According to r²SCAN, an O atom (bonded to 1 Ga and 3 Zn; 3.79 Å from the defect) at an O vacancy holding two H (charge 0; as two H on metals; the missing O was bonded to 1 Ga and 3 Zn; nearest metals Zn at 2.0 Å, Ga at 2.2 Å, Zn at 2.3 Å, Zn at 2.3 Å and Ga at 3.3 Å) in amorphous Ga-Zn mixed oxide with a molar Ga-to-Zn ratio of 1:2 (remark: not checked against measurements; a learned potential made the glass; with the core hole its sign may differ) has a ΔE_B(O 1s, initial state) with respect to the pristine-film O average of 0.27 eV and an initial-state chemical shift of the O 1s XPS binding energy from the same atom's defect-free value of 0.04 eV.

According to r²SCAN, an O atom (bonded to 3 Ga; 2.71 Å from the defect) at an O vacancy with one H 3.9 Å away (charge -1; as H on metal; the missing O was bonded to 2 Ga and 1 Zn; the metals nearest to the vacant site are Zn at 1.2 Å, Ga at 1.8 Å, Ga at 2.2 Å, Zn at 3.1 Å and Zn at 3.6 Å) in amorphous 1:3:2 indium-gallium-zinc oxide (remark: not checked against measurements; a learned potential made the glass; metals trap two of the electrons, and in HSE06 such forms are almost never as stable as charge +1; includes a lasting rearrangement of the glass; without the cell's charged background, about 0.2 eV higher per unit of positive charge; with the core hole its sign may differ) has a ΔE_B(O 1s, initial state) with respect to the pristine-film O average of 0.18 eV and an initial-state chemical shift of the O 1s XPS binding energy from the same atom's defect-free value of -0.15 eV.

At the r²SCAN level, an O atom (bonded to 2 In and 1 Ga; 3.75 Å from the defect) at an O vacancy holding one H (charge +1; as H on metal; the missing O was bonded to 2 Ga; nearest metals Ga at 1.8 Å, Ga at 2.0 Å, Ga at 2.7 Å, In at 3.3 Å and In at 3.6 Å) in amorphous In-Ga mixed oxide with a molar In-to-Ga ratio of 1:2 (remark: not checked against measurements; a learned potential made the glass; without the cell's charged background, about 0.2 eV higher per unit of positive charge; with the core hole its sign may differ) shows a ΔE_B(O 1s, initial state) with respect to the pristine-film O average of -0.15 eV and an initial-state chemical shift of the O 1s XPS binding energy from the same atom's defect-free value of 0.02 eV.

According to r²SCAN, an O atom (bonded to 2 In and 1 Ga; 3.01 Å from the defect) at interstitial H (charge -1; as a hydroxyl; nearest metals Ga at 2.5 Å, In at 2.7 Å, Ga at 2.9 Å, In at 2.9 Å and Ga at 3.1 Å) in amorphous 2:3:1 indium-gallium-zinc oxide (remark: not checked against measurements; a learned potential made the glass; metals trap two of the electrons, and in HSE06 such forms are almost never as stable as charge +1; without the cell's charged background, about 0.2 eV higher per unit of positive charge; with the core hole its sign may differ) has a ΔE_B(O 1s, initial state) with respect to the pristine-film O average of -0.91 eV and an initial-state chemical shift of the O 1s XPS binding energy from the same atom's defect-free value of -0.22 eV.

At the r²SCAN level, an O atom (bonded to 3 Ga and 1 Zn; 2.95 Å from the defect) at an O vacancy (charge 0; the missing O was bonded to 2 Ga; nearest metals Ga at 1.7 Å, Ga at 1.7 Å, Zn at 2.7 Å, Ga at 2.9 Å and Zn at 3.1 Å) in amorphous 1:4:1 indium-gallium-zinc oxide (remark: not checked against measurements; a learned potential made the glass; with the core hole its sign may differ) shows a ΔE_B(O 1s, initial state) with respect to the pristine-film O average of -0.54 eV and an initial-state chemical shift of the O 1s XPS binding energy from the same atom's defect-free value of 0.09 eV.

According to r²SCAN, an O atom (bonded to 2 In and 1 Ga; 2.72 Å from the defect) at an O vacancy holding one H (charge -1; as H on metal; the missing O was bonded to 2 In and 2 Ga; nearest metals In at 1.9 Å, Ga at 1.9 Å, Ga at 2.1 Å, In at 2.6 Å and Ga at 3.5 Å) in amorphous In-Ga mixed oxide with a molar In-to-Ga ratio of 2:1 (remark: not checked against measurements; a learned potential made the glass; metals trap two of the electrons, and in HSE06 such forms are almost never as stable as charge +1; without the cell's charged background, about 0.2 eV higher per unit of positive charge; with the core hole its sign may differ) has a ΔE_B(O 1s, initial state) with respect to the pristine-film O average of -0.09 eV and an initial-state chemical shift of the O 1s XPS binding energy from the same atom's defect-free value of -0.37 eV.

According to r²SCAN, an O atom (neighbours Zn at 1.91 Å (which has 4 O), In at 2.06 Å (5 O), In at 2.19 Å (4 O); 3.68 Å from the defect) at an O vacancy holding one H (charge -1; as H on metal; the missing O was bonded to 3 In and 1 Zn; nearest metals In at 1.9 Å, Zn at 2.2 Å, In at 2.3 Å, In at 2.5 Å and Ga at 3.2 Å) in amorphous 4:1:1 indium-gallium-zinc oxide (remark: not checked against measurements; a learned potential made the glass; it may ionize in a larger cell; metals trap two of the electrons, and in HSE06 such forms are almost never as stable as charge +1; without the cell's charged background, about 0.2 eV higher per unit of positive charge; with the core hole its sign may differ) has a ΔE_B(O 1s, initial state) with respect to the pristine-film O average of -0.58 eV and an initial-state chemical shift of the O 1s XPS binding energy from the same atom's defect-free value of -0.93 eV.

At the r²SCAN level, an O atom (bonded to 3 In; 2.50 Å from the defect) at interstitial H (charge +1; as a hydroxyl; nearest metals In at 2.6 Å, In at 2.6 Å, In at 2.6 Å, In at 2.7 Å and Zn at 2.8 Å) in amorphous In-Zn oxide (In:Zn = 2:1) (remark: not checked against measurements; a learned potential made the glass; includes a lasting rearrangement of the glass; without the cell's charged background, about 0.2 eV higher per unit of positive charge; with the core hole its sign may differ) shows a ΔE_B(O 1s, initial state) with respect to the pristine-film O average of -0.01 eV and an initial-state chemical shift of the O 1s XPS binding energy from the same atom's defect-free value of -0.24 eV.

According to r²SCAN, an O atom (bonded to 2 In and 2 Zn; 2.92 Å from the defect) at an O vacancy (charge 0; the missing O was bonded to 3 Zn; nearest metals Zn at 1.5 Å, Zn at 1.7 Å, Zn at 1.7 Å, Zn at 2.9 Å and Zn at 3.2 Å) in amorphous In-Zn mixed oxide with a molar In-to-Zn ratio of 1:2 (remark: not checked against measurements; a learned potential made the glass; with the core hole its sign may differ) has a ΔE_B(O 1s, initial state) with respect to the pristine-film O average of 0.15 eV and an initial-state chemical shift of the O 1s XPS binding energy from the same atom's defect-free value of 0.09 eV.

According to r²SCAN, an O atom (bonded to 3 Ga; 3.88 Å from the defect) at an O vacancy holding two H (charge +2; as one H on metal and a hydroxyl; the missing O was bonded to 2 Ga and 1 Zn; nearest metals Ga at 1.8 Å, Ga at 2.1 Å, Zn at 2.5 Å, Ga at 2.9 Å and Ga at 3.1 Å) in amorphous Ga-Zn oxide (Ga:Zn = 5:1) (remark: not checked against measurements; a learned potential made the glass; without the cell's charged background, about 0.2 eV higher per unit of positive charge; with the core hole its sign may differ) has a ΔE_B(O 1s, initial state) with respect to the pristine-film O average of 0.03 eV and an initial-state chemical shift of the O 1s XPS binding energy from the same atom's defect-free value of 0.14 eV.

At the r²SCAN level, an O atom (bonded to 1 In and 2 Zn; 3.46 Å from the defect) at an O vacancy holding two H (charge +2; as one H on metal and a hydroxyl; the missing O was bonded to 1 In, 1 Ga and 2 Zn; nearest metals Zn at 2.0 Å, Zn at 2.0 Å, In at 2.2 Å, Ga at 2.4 Å and Zn at 3.4 Å) in amorphous 1:1:2 indium-gallium-zinc oxide (remark: not checked against measurements; a learned potential made the glass; without the cell's charged background, about 0.2 eV higher per unit of positive charge; with the core hole its sign may differ) shows a ΔE_B(O 1s, initial state) with respect to the pristine-film O average of -0.57 eV and an initial-state chemical shift of the O 1s XPS binding energy from the same atom's defect-free value of 0.11 eV.

According to r²SCAN, an O atom (bonded to 4 In; 3.99 Å from the defect) at an O vacancy holding one H (charge -1; as H on metal; the missing O was bonded to 3 In; nearest metals In at 1.9 Å, In at 2.0 Å, In at 3.4 Å, In at 3.5 Å and Zn at 3.5 Å) in amorphous In-Zn oxide (In:Zn = 5:1) (remark: not checked against measurements; a learned potential made the glass; it may ionize in a larger cell; metals trap two of the electrons, and in HSE06 such forms are almost never as stable as charge +1; without the cell's charged background, about 0.2 eV higher per unit of positive charge; with the core hole its sign may differ) has a ΔE_B(O 1s, initial state) with respect to the pristine-film O average of 0.02 eV and an initial-state chemical shift of the O 1s XPS binding energy from the same atom's defect-free value of -0.08 eV.

At the r²SCAN level, an O atom (neighbours Ga at 1.90 Å (which has 4 O), In at 2.15 Å (5 O), In at 2.17 Å (5 O)) in amorphous 10:1:1 indium-gallium-zinc oxide (no defects, quench #7) (remark: not checked against measurements; a learned potential made the glass) shows a ΔE_B(O 1s, initial state) with respect to the pristine-film O average of 0.23 eV.

According to r²SCAN, an O atom (bonded to 2 In, 1 Ga and 1 Zn; 2.41 Å from the defect) at an O vacancy holding one H (charge -1; as H on metal; the missing O was bonded to 3 In; nearest metals In at 1.7 Å, In at 1.8 Å, In at 2.2 Å, Zn at 3.1 Å and In at 3.2 Å) in non-crystalline InGaZnO4 (remark: not checked against measurements; a learned potential made the glass; it may ionize in a larger cell; metals trap two of the electrons, and in HSE06 such forms are almost never as stable as charge +1; without the cell's charged background, about 0.2 eV higher per unit of positive charge; with the core hole its sign may differ) has a ΔE_B(O 1s, initial state) with respect to the pristine-film O average of 0.18 eV and an initial-state chemical shift of the O 1s XPS binding energy from the same atom's defect-free value of -0.17 eV.

At the r²SCAN level, an O atom (bonded to 2 In and 1 Ga; 3.21 Å from the defect) at interstitial H (charge -1; as H on metal; nearest metals In at 1.8 Å, In at 2.1 Å, In at 3.1 Å, Ga at 3.3 Å and Ga at 3.3 Å) in amorphous In-Ga oxide (In:Ga = 1:1) (remark: not checked against measurements; a learned potential made the glass; usually not the lowest form at this charge; includes a lasting rearrangement of the glass; without the cell's charged background, about 0.2 eV higher per unit of positive charge; with the core hole its sign may differ) shows a ΔE_B(O 1s, initial state) with respect to the pristine-film O average of -0.62 eV and an initial-state chemical shift of the O 1s XPS binding energy from the same atom's defect-free value of 0.10 eV.

At the r²SCAN level, an O atom (bonded to 3 In; to 4 In without the defect; 2.45 Å from the defect) at interstitial H (charge +1; as a hydroxyl; nearest metals In at 2.6 Å, In at 2.6 Å, In at 2.6 Å, Ga at 2.7 Å and In at 2.8 Å) in amorphous 3:1:1 indium-gallium-zinc oxide (remark: not checked against measurements; a learned potential made the glass; includes a lasting rearrangement of the glass; without the cell's charged background, about 0.2 eV higher per unit of positive charge; with the core hole its sign may differ) shows a ΔE_B(O 1s, initial state) with respect to the pristine-film O average of 0.03 eV and an initial-state chemical shift of the O 1s XPS binding energy from the same atom's defect-free value of -0.38 eV.

At the r²SCAN level, an O atom (bonded to 2 Ga and 1 Zn; 2.80 Å from the defect) at an O vacancy (charge +2; the missing O was bonded to 3 Ga and 1 Zn; nearest metals Ga at 2.4 Å, Ga at 2.4 Å, Ga at 2.5 Å, Zn at 2.7 Å and Zn at 3.0 Å) in amorphous Ga-Zn mixed oxide with a molar Ga-to-Zn ratio of 2:1 (remark: not checked against measurements; a learned potential made the glass; includes a lasting rearrangement of the glass; without the cell's charged background, about 0.2 eV higher per unit of positive charge; with the core hole its sign may differ) shows a ΔE_B(O 1s, initial state) with respect to the pristine-film O average of 0.68 eV and an initial-state chemical shift of the O 1s XPS binding energy from the same atom's defect-free value of 0.72 eV.

At the r²SCAN level, an O atom (neighbours Ga at 1.86 Å (which has 4 O), In at 2.13 Å (4 O), In at 2.19 Å (5 O); 1.49 Å from the defect) at an O vacancy (charge +2; the missing O was bonded to 2 In and 1 Ga; nearest metals Ga at 1.8 Å, In at 2.4 Å, In at 2.6 Å, Zn at 3.2 Å and In at 3.5 Å) in amorphous In-Ga-Zn oxide (In:Ga:Zn = 5:1:6) (remark: not checked against measurements; a learned potential made the glass; without the cell's charged background, about 0.2 eV higher per unit of positive charge; with the core hole its sign may differ) shows a ΔE_B(O 1s, initial state) with respect to the pristine-film O average of 0.57 eV and an initial-state chemical shift of the O 1s XPS binding energy from the same atom's defect-free value of 0.59 eV.

At the r²SCAN level, an O atom (bonded to 2 In and 2 Zn; 3.97 Å from the defect) at an O vacancy holding one H (charge -1; as H on metal; the missing O was bonded to 2 Ga and 2 Zn; nearest metals Zn at 1.8 Å, Zn at 2.2 Å, Ga at 2.7 Å, Ga at 3.1 Å and Ga at 3.4 Å) in amorphous 1:3:6 indium-gallium-zinc oxide (remark: not checked against measurements; a learned potential made the glass; it may ionize in a larger cell; metals trap two of the electrons, and in HSE06 such forms are almost never as stable as charge +1; without the cell's charged background, about 0.2 eV higher per unit of positive charge; with the core hole its sign may differ) shows a ΔE_B(O 1s, initial state) with respect to the pristine-film O average of -0.43 eV and an initial-state chemical shift of the O 1s XPS binding energy from the same atom's defect-free value of -0.16 eV.

According to r²SCAN, an O atom (bonded to 4 Zn; 3.81 Å from the defect) at two interstitial H from a split H2 (charge 0; as one H on metal and a hydroxyl; the metals nearest to either H are Zn at 1.6 Å, Zn at 2.3 Å, Zn at 2.4 Å, Zn at 2.4 Å and Zn at 2.6 Å) in amorphous In-Zn mixed oxide with a molar In-to-Zn ratio of 1:3 (remark: not checked against measurements; a learned potential made the glass; with the core hole its sign may differ) has a ΔE_B(O 1s, initial state) with respect to the pristine-film O average of -0.25 eV and an initial-state chemical shift of the O 1s XPS binding energy from the same atom's defect-free value of 0.11 eV.

At the r²SCAN level, an O atom (bonded to 3 In and 1 Zn; 2.43 Å from the defect) at an O vacancy with one H 4.2 Å away (charge +1; as H on metal; the missing O was bonded to 3 In and 1 Zn; the metals nearest to the vacant site are In at 2.0 Å, In at 2.3 Å, In at 2.5 Å, Zn at 2.6 Å and Zn at 2.6 Å) in amorphous In-Zn oxide (In:Zn = 1:1) (remark: not checked against measurements; a learned potential made the glass; without the cell's charged background, about 0.2 eV higher per unit of positive charge; with the core hole its sign may differ) shows a ΔE_B(O 1s, initial state) with respect to the pristine-film O average of 0.27 eV and an initial-state chemical shift of the O 1s XPS binding energy from the same atom's defect-free value of 0.17 eV.

According to r²SCAN, an O atom (bonded to 1 In, 1 Ga and 1 Zn; 3.82 Å from the defect) at an O vacancy holding one H (charge +1; as H on metal; the missing O was bonded to 1 In and 2 Zn; nearest metals Zn at 1.9 Å, In at 1.9 Å, Zn at 1.9 Å, Ga at 3.5 Å and Ga at 3.7 Å) in amorphous In-Ga-Zn oxide (In:Ga:Zn = 1:2:1) (remark: not checked against measurements; a learned potential made the glass; includes a lasting rearrangement of the glass; without the cell's charged background, about 0.2 eV higher per unit of positive charge; with the core hole its sign may differ) has a ΔE_B(O 1s, initial state) with respect to the pristine-film O average of 0.41 eV and an initial-state chemical shift of the O 1s XPS binding energy from the same atom's defect-free value of 0.05 eV.

At the r²SCAN level, an O atom (bonded to 1 Ga and 2 Zn; 3.22 Å from the defect) at an O vacancy (charge +2; the missing O was bonded to 2 Ga and 1 Zn; nearest metals Zn at 1.5 Å, Ga at 2.1 Å, Ga at 2.9 Å, Zn at 3.1 Å and Ga at 3.3 Å) in amorphous Ga-Zn oxide (Ga:Zn = 1:1) (remark: not checked against measurements; a learned potential made the glass; includes a lasting rearrangement of the glass; without the cell's charged background, about 0.2 eV higher per unit of positive charge; with the core hole its sign may differ) shows a ΔE_B(O 1s, initial state) with respect to the pristine-film O average of -0.03 eV and an initial-state chemical shift of the O 1s XPS binding energy from the same atom's defect-free value of -0.01 eV.

According to r²SCAN, an O atom (bonded to 2 Ga and 1 Zn; 2.80 Å from the defect) at an O vacancy holding one H (charge +1; as H on metal; the missing O was bonded to 1 In, 1 Ga and 2 Zn; nearest metals Ga at 1.8 Å, Zn at 2.0 Å, In at 2.5 Å, Zn at 2.6 Å and Ga at 3.2 Å) in amorphous 1:1:4 indium-gallium-zinc oxide (remark: not checked against measurements; a learned potential made the glass; without the cell's charged background, about 0.2 eV higher per unit of positive charge; with the core hole its sign may differ) has a ΔE_B(O 1s, initial state) with respect to the pristine-film O average of -0.01 eV and an initial-state chemical shift of the O 1s XPS binding energy from the same atom's defect-free value of 0.17 eV.

According to r²SCAN, an O atom (bonded to 4 In; to 3 In without the defect; 3.75 Å from the defect) at interstitial H (charge -1; as a hydroxyl; nearest metals Ga at 2.4 Å, In at 2.4 Å, In at 2.5 Å, In at 2.7 Å and In at 3.5 Å) in amorphous In-Ga mixed oxide with a molar In-to-Ga ratio of 3:1 (remark: not checked against measurements; a learned potential made the glass; metals trap two of the electrons, and in HSE06 such forms are almost never as stable as charge +1; includes a lasting rearrangement of the glass; without the cell's charged background, about 0.2 eV higher per unit of positive charge; with the core hole its sign may differ) has a ΔE_B(O 1s, initial state) with respect to the pristine-film O average of -0.20 eV and an initial-state chemical shift of the O 1s XPS binding energy from the same atom's defect-free value of -0.02 eV.

At the r²SCAN level, an O atom (bonded to 1 Ga and 3 Zn; 3.22 Å from the defect) at an O vacancy holding one H (charge +1; as H on metal; the missing O was bonded to 4 Zn; nearest metals Zn at 1.9 Å, Zn at 2.0 Å, Zn at 2.0 Å, Zn at 2.4 Å and Zn at 3.1 Å) in amorphous Ga-Zn mixed oxide with a molar Ga-to-Zn ratio of 1:5 (remark: not checked against measurements; a learned potential made the glass; without the cell's charged background, about 0.2 eV higher per unit of positive charge; with the core hole its sign may differ) shows a ΔE_B(O 1s, initial state) with respect to the pristine-film O average of 0.13 eV and an initial-state chemical shift of the O 1s XPS binding energy from the same atom's defect-free value of -0.13 eV.

At the r²SCAN level, an O atom (bonded to 4 Zn; 3.33 Å from the defect) (the higher in shift of 2 such) at an O vacancy (charge 0; the missing O was bonded to 1 In and 3 Zn; nearest metals Zn at 1.7 Å, Zn at 1.7 Å, Zn at 1.7 Å, In at 2.5 Å and In at 3.4 Å) in amorphous In-Zn mixed oxide with a molar In-to-Zn ratio of 1:5 (remark: not checked against measurements; a learned potential made the glass; with the core hole its sign may differ) shows a ΔE_B(O 1s, initial state) with respect to the pristine-film O average of 0.48 eV and an initial-state chemical shift of the O 1s XPS binding energy from the same atom's defect-free value of 0.06 eV.

According to r²SCAN, an O atom (bonded to 1 In, 1 Ga and 1 Zn; 3.06 Å from the defect) at an O vacancy (charge +2; the missing O was bonded to 1 In, 1 Ga and 1 Zn; nearest metals In at 2.2 Å, Ga at 2.5 Å, Zn at 2.7 Å, Zn at 2.7 Å and In at 3.5 Å) in amorphous 3:2:1 indium-gallium-zinc oxide (remark: not checked against measurements; a learned potential made the glass; without the cell's charged background, about 0.2 eV higher per unit of positive charge; with the core hole its sign may differ) has a ΔE_B(O 1s, initial state) with respect to the pristine-film O average of -0.44 eV and an initial-state chemical shift of the O 1s XPS binding energy from the same atom's defect-free value of 0.14 eV.

At the r²SCAN level, an O atom (bonded to 4 In; 3.31 Å from the defect) at an O vacancy with one H 2.1 Å away (charge -1; as H on metal; the missing O was bonded to 3 In; the metals nearest to the vacant site are In at 1.6 Å, In at 1.8 Å, In at 2.1 Å, In at 3.6 Å and In at 3.8 Å) in non-crystalline In2O3 (remark: not checked against measurements; a learned potential made the glass; it may ionize in a larger cell; metals trap two of the electrons, and in HSE06 such forms are almost never as stable as charge +1; without the cell's charged background, about 0.2 eV higher per unit of positive charge; with the core hole its sign may differ) shows a ΔE_B(O 1s, initial state) with respect to the pristine-film O average of -0.15 eV and an initial-state chemical shift of the O 1s XPS binding energy from the same atom's defect-free value of -0.25 eV.

At the r²SCAN level, an O atom (bonded to 2 In and 1 Ga; 3.84 Å from the defect) at interstitial H (charge -1; as H on metal; nearest metals In at 1.8 Å, Ga at 2.5 Å, Ga at 2.7 Å, Ga at 2.9 Å and Ga at 3.0 Å) in amorphous In-Ga oxide (In:Ga = 1:5) (remark: not checked against measurements; a learned potential made the glass; usually not the lowest form at this charge; without the cell's charged background, about 0.2 eV higher per unit of positive charge; with the core hole its sign may differ) shows a ΔE_B(O 1s, initial state) with respect to the pristine-film O average of -0.58 eV and an initial-state chemical shift of the O 1s XPS binding energy from the same atom's defect-free value of -0.28 eV.

At the r²SCAN level, an O atom (bonded to 3 In and 1 Zn; 3.61 Å from the defect) at an O vacancy (charge +2; the missing O was bonded to 1 In and 3 Zn; nearest metals Zn at 2.2 Å, In at 2.2 Å, Zn at 2.3 Å, Zn at 2.3 Å and In at 2.8 Å) in amorphous 5:1:3 indium-gallium-zinc oxide (remark: not checked against measurements; a learned potential made the glass; without the cell's charged background, about 0.2 eV higher per unit of positive charge; with the core hole its sign may differ) shows a ΔE_B(O 1s, initial state) with respect to the pristine-film O average of 0.26 eV and an initial-state chemical shift of the O 1s XPS binding energy from the same atom's defect-free value of 0.18 eV.

At the r²SCAN level, an O atom (bonded to 3 Ga; 3.97 Å from the defect) at interstitial H (charge -1; as a hydroxyl; nearest metals Ga at 2.4 Å, Ga at 2.5 Å, Ga at 2.8 Å, Ga at 3.0 Å and Ga at 3.0 Å) in amorphous Ga2O3 (remark: not checked against measurements; a learned potential made the glass; metals trap two of the electrons; includes a lasting rearrangement of the glass; without the cell's charged background, about 0.2 eV higher per unit of positive charge; with the core hole its sign may differ) shows a ΔE_B(O 1s, initial state) with respect to the pristine-film O average of 0.58 eV and an initial-state chemical shift of the O 1s XPS binding energy from the same atom's defect-free value of -0.01 eV.